Simulation summary

Cs₃Hf₂P₅S₁₈ [Cc] / r2SCAN+rVV10 / closest P–S contact distance: 1.96 Å / closest Hf–S contact distance: 2.55 Å / closest Cs–S contact distance: 3.50 Å
LaCu2GeP [P4/nmm] / DFT-r2SCAN / closest Cu–P contact distance: 2.32 Å / closest Cu–Ge contact distance: 2.48 Å / closest La–P contact distance: 3.15 Å
Ca₂MnPt₃Ge₄ [P-4m2] / DFT-r2SCAN / closest Pt–Ge contact distance: 2.49 Å / closest Mn–Ge contact distance: 2.55 Å / closest Ca–Ge contact distance: 3.23 Å
Sc₆SiTe₂ [Pnma] / DFT-r2SCAN / closest Sc–Si contact distance: 2.74 Å / closest Sc–Te contact distance: 2.87 Å
Y₃Cu₄B₄C₃ [I4/mmm] / DFT-r2SCAN / closest B–C contact distance: 1.45 Å / closest Cu–B contact distance: 2.18 Å / closest Y–C contact distance: 2.43 Å
Sr2Au3ZnIn4 [P-4m2] / DFT-r2SCAN / closest Au–In contact distance: 2.71 Å / closest Zn–In contact distance: 2.74 Å / closest Sr–In contact distance: 3.54 Å
Na₃Li₂RuO₆ [C2/m] / DFT-r2SCAN / closest Ru–O contact distance: 1.88 Å / closest Li–O contact distance: 2.10 Å / closest Na–O contact distance: 2.26 Å
Mn(HF₂)F₃ [C2/c] / r2SCAN+U+rVV10 / closest H–F contact distance: 1.14 Å / closest Mn–F contact distance: 1.75 Å
Tl₃PaPu₃S₈ [R-3m] / r2SCAN+rVV10 / closest Pa–S contact distance: 2.72 Å / closest Pu–S contact distance: 2.78 Å / closest Tl–S contact distance: 3.22 Å
SrPt₂Ge₂ [I4/mmm] / DFT-r2SCAN / closest Pt–Ge contact distance: 2.51 Å / closest Sr–Ge contact distance: 3.35 Å / closest Sr–Pt contact distance: 3.37 Å
Li2Ni3SbO8 [R-3] / r2SCAN+U / closest Ni–O contact distance: 1.90 Å / closest Li–O contact distance: 1.94 Å / closest Sb–O contact distance: 1.99 Å
Cs₂SeS₄ [C2/m] / r2SCAN+rVV10 / minimum S–S interatomic distance: 2.05 Å / closest Se–S contact distance: 2.57 Å / closest Cs–S contact distance: 3.54 Å
Pd₉AuTe₂ [P4/mmm] / DFT-r2SCAN / closest Pd–Te contact distance: 2.74 Å / minimum Pd–Pd interatomic distance: 2.79 Å / closest Pd–Au contact distance: 2.82 Å
Ba2SmRuO6 [Fm-3m] / DFT-r2SCAN / closest Ru–O contact distance: 1.95 Å / closest Sm–O contact distance: 2.27 Å / closest Ba–O contact distance: 2.99 Å
VMnRh₂ [P4/mmm] / DFT-r2SCAN / closest Mn–Rh contact distance: 2.65 Å / closest V–Rh contact distance: 2.65 Å
LiAc₂BiO₆ [P2₁/c] / DFT-r2SCAN / closest Bi–O contact distance: 2.10 Å / closest Li–O contact distance: 2.16 Å / closest Ac–O contact distance: 2.51 Å